PBEsol gives Er-doped polar orthorhombic HfO₂ (Pca2₁) with Er on 6.25% of cation sites and charge-compensating vacancies on 1.56% of O sites (coherent with the (001) plane of the polar phase at +2% biaxial strain, in its own most stable orientation, one SQS supercell (Hf₃₀Er₂O₆₃)) (remark: not checked against measurements; 4f levels left out) a calculated band gap (counting any defect levels) of 3.5 eV.
HISS predicts that a near-interface Si dangling bond with three O back-bonds at SiO₂/Si(110) (4.3 Å into the amorphous SiO2 from interface 2, total charge 0, reaction: Si-H + HCl → Si-Cl + H2) (remark: one path at one site in one model; not checked against measurements) has a reverse barrier of 2.71 eV.
PBEsol predicts that a 6-atom ruthenium cluster on the α-cristobalite SiO₂(101) surface functionalized with 4.9 NH₂ groups per nm² (putative global minimum, unreacted with the surface) (remark: the same calculation in r2SCAN+rVV10 missed its lab check; may include a change of the surface itself; an atom lies within the surface; includes the cost of raising sunken adatoms to the surface; includes a change of depth between the clusters; a cluster reacted with the surface in this method; the flat form may be barely stable, or a saddle; the surface is metastable, as it has a lower form; the flat form isn't level) has an energy to detach one atom as an isolated adatom of 1.99 eV.
ωB97M-V/C-PCM//B3LYP-D4 predicts that the cleavage of the Si-H bond of SiH₂(CH₃)-H (a cluster model of hydrogen-rich SiC or SiCO) by HF₂⁻ in aqueous solution (extra explicit waters: 3, etchant: 1 M, mechanism: associative) (remark: this method missed its lab check; the change with temperature is unreliable) has a log10 of the Eyring rate per bond in s⁻¹ (80 °C, 1 mol/L of etchant) of -0.1.
r2SCAN gives interstitial O next to interstitial O in hexagonal La2O3 (space group P-3m1) (charge -2, at a 6-fold site of O, C1 symmetry, local vibrational mode: the 3rd highest of 6) (remark: may lie within the host's longitudinal optical band) a share of the mode's kinetic energy (on an O 2.65 Å from the defect's O, the highest in share of 3 such) of 0.27, a share of the mode's kinetic energy (on an O 2.65 Å from the defect's O, the 2nd highest in share of 3 such) of 0.18, a share of the mode's kinetic energy (on the defect's O nearest to La) of 0.13, a share of the mode's kinetic energy (on an O 2.66 Å from the defect's O) of 0.12 and a share of the mode's kinetic energy (on an O 2.65 Å from the defect's O, the 3rd highest in share of 3 such) of 0.05.
r2SCAN ΔSCF on r2SCAN+rVV10 geometries predicts that a C atom (in C2CoNO3; bonded to O and Co; one of 2 alike) of the adsorbed product of the step Co(CO)3(NO) → Co(CO)2(NO)* + CO on β-Si3N4(0001) with 6.0 NH2 and 6.0 NH per nm² (coverage 0.67 per nm²) (remark: its lab check passed, but had no case like this; the product may have lower forms; less sure, as electrons probably drifted into a level that the hole pulls down) has a core-level C 1s binding energy (from the vacuum level of the adsorbate-free surface, calibrated to one measured line) of 290.92 eV.
r2SCAN predicts that selenium on the phosphorus sublattice at the P-core 90° Shockley partial dislocation in indium phosphide InP (space group F4̄3m) (Burgers vector 1/6⟨112⟩, line along ⟨110⟩, glide plane (111), core structure: glide set, with the double-period reconstruction, one defect per 16.7 Å of line) (remark: this method missed its lab check in Si; includes the potential of a charged line, which depends on the cell) has a binding energy to the dislocation (positive if they attract, Fermi level 0.49 eV above the valence band) of -0.14 eV and a binding energy to the dislocation (positive if they attract, Fermi level 1.03 eV above the valence band) of 0.81 eV.
DD-r2SCAN predicts that Sb on Hf's site in HfSiO4 (space group I41/amd) (net spin 1 μB at charge 0 and 0 μB at charge -1) (remark: one charge is never the lowest (negative U)) has a transition level above valence band (0/-1) of 3.94 eV and a transition level below conduction band (0/-1) of 4.65 eV.
r2SCAN on r2SCAN+rVV10 geometries gives the reaction Si-C + CH3OH → Si-OCH3 + H-C of one molecule with one Si-C bond in amorphous SiOCN containing 11 atomic percent hydrogen (modeled as Si₄₀O₄₀N₁₈C₁₀H₁₄) (one typical scissile bond of 1.86 Å, first coordination shell of the attacked Si: 2 O, 1 N, 1 C, of the leaving C: 2 H, 2 Si at 109°, 110° and 112° from the bond) (remark: not checked against measurements; the glass is a bond-switching model) an energy of the molecule beside the bond before it reacts (relative to the free gas and the empty glass) of -0.45 eV.
r2SCAN ΔSCF gives an In atom (with a share of the trapped electrons; neighbours O at 2.15, 2.19, 2.22 and 2.33 Å; nearest metal Ga at 2.68 Å; 4.92 Å from the defect) at an O vacancy holding one H (charge -1; as H on metal; the missing O was bonded to 1 In, 2 Ga and 1 Zn; nearest metals Zn at 1.9 Å, Ga at 1.9 Å, In at 2.5 Å, Ga at 2.9 Å and Ga at 3.1 Å) in InGaZnO₄ with an amorphous structure (remark: not checked against measurements; a learned potential made the glass; it may ionize in a larger cell; metals trap two of the electrons, and in HSE06 such forms are almost never as stable as charge +1; includes a lasting rearrangement of the glass; without the cell's charged background, about 0.2 eV higher per unit of positive charge) a core-level In 3d binding-energy shift (relative to its element's mean in the defect-free film) of -0.45 eV.
PBEsol (partly with r2SCAN force constants) + T-matrix and Boltzmann transport gives interstitial Al in zinc-blende GaSb (space group F-43m) (charge +1, no free-carrier scattering, 1e20 defects/cm³) (remark: the same calculation in r2SCAN missed its lab check on dopants that give free carriers; the defect's scattering is probably a little low; from a small supercell, whose images affect the defect strongly; the host's gap nearly or wholly closes in this functional) a lattice thermal conductivity at 300 K (with only the defect's force-constant change, as if it had no mass) of 19.1 W/(m K).
harmonic transition-state theory on optB88-vdW//rev-vdW-DF2 predicts that the reaction CH3NH* → CH2NH* + H* on Al/Cu-terminated η2-CuAl(001) (axes b < c < a) (remark: the same calculation in rev-vdW-DF2 missed its lab check on barriers; the saddle is mainly another motion than the bond's breaking) has a log10 of the forward rate constant in s⁻¹ (200 °C) of 1.8, a log10 of the forward rate constant in s⁻¹ (300 °C) of 3.8, a log10 of the forward rate constant in s⁻¹ (400 °C) of 5.2 and a log10 of the backward rate constant in s⁻¹ (300 °C, per site at unit coverages) of 5.0.